Computed values

vdW-DF2 predicts that AlHMe2 adsorbed on bare W(110) (coverage 0.88 per nm², intact) (remark: at best metastable, as a reacted form is lower in r2SCAN+rVV10) has a shortest bond from adsorbate H to surface W of 1.85 Å.

rev-vdW-DF2 gives atomic H adsorbed on bare WC(0001), ending in W (coverage 1.14 per nm²) a shortest bond from adsorbate H to surface W of 1.98 Å.

vdW-DF2 predicts that the SiH4 molecule adsorbed on the bare (001) facet of W2N in the tetragonal β-Mo2N structure (coverage 0.68 per nm², reacted: split into SiH (on W) and 3 × H (on W), 3 Si-H bonds opened) (remark: the surface is metastable, as it has a lower form) has a shortest bond from adsorbate H to surface W of 1.76 Å.